Computed values

Ba2PtZn (Amm2)
functional: r²SCAN
bulk modulus B: 22 GPa

Hf-Ta-Rh compound Hf2Ta2Rh (No. 139), (107) face
functional: r²SCAN
surface energy per unit area: 2.24 J/m^2

calcium zinc selenide (Ca2ZnSe3) (No. 9)
functional: r²SCAN+rVV10
r2SCAN phonon thermal conductivity in the a direction at room temperature from Boltzmann transport theory: 2.11 W/m-K
lattice thermal conductivity along the b axis at room temperature (BTE, r2SCAN): 1.75 W/m-K
phonon thermal conductivity along the c axis at room temperature from r2SCAN Boltzmann transport calculations: 1.60 W/m-K
phonon mean-free-path at a normalised accumulated thermal conductivity of 0.5 at room temperature (Peierls–Boltzmann equation, r²SCAN): 34.3 nm
mean κ_lat at room temperature with no phonon–isotope scattering (r2SCAN phonon BTE): 1.82 W/m-K
four-phonon (4ph) share of scattering among the phonons responsible for heat transport at room temperature from the Peierls–Boltzmann equation in r2SCAN: 8.2 %

Sc-Zr-Bi compound ScZrBi (No. 139)
functional: r²SCAN
net magnetic moment μ: 0.00 Bohr magnetons per atom

lutetium ruthenium phosphide (LuRu2P2) (No. 139)
functional: r²SCAN
volume: 15.2 Å³ per atom

TiW2 (Fmmm)
functional: Meep, on r²SCAN
dense L/S contrast of the mask: 90.2 %
mask-induced best-focus difference between two pitches: 12.0 nm

tantalum manganese boride (Ta2MnB2) (No. 127)
functional: r²SCAN+rVV10
G: 210 GPa
Young's modulus (Y): 498 GPa

Hf-Fe-Al compound Hf2Fe3Al (No. 166)
functional: r²SCAN
net magnetic moment μ: 0.71 Bohr magnetons per atom